Simulation summary

compound & symmetry & theory & volume [Å³ per atom] \\
\hline
cubic K₂RuI₆ & Fm3̄m, cubic & MACE-MPA-0 (machine-learned potential) & 41 \\